| Compound | Case | Theory | Remark | Total electron-impact ionization cross section at 70 eV [Å²] | Total electron-impact ionization cross section at 100 eV [Å²] | Total electron-impact ionization cross section at 200 eV [Å²] | Total electron-impact ionization cross section at 500 eV [Å²] | Total electron-impact ionization cross section at 1000 eV [Å²] |
|---|---|---|---|---|---|---|---|---|
| gaseous WF3 | name: tungsten trifluoride | binary-encounter-Bethe (BEB) theory on G0W0 levels//ωB97X-D3(BJ) | not checked against measurements; a ground state's spin is unsure | 8.22 | 8.54 | 7.56 | 4.88 | 3.08 |